DFT results

Q: What does r2SCAN give for Cu2AlTeSe2 [Cmc21]?
A: The permittivity at 633 nm (ε1) is 4.3 and the permittivity at 633 nm (ε2) is 0.86.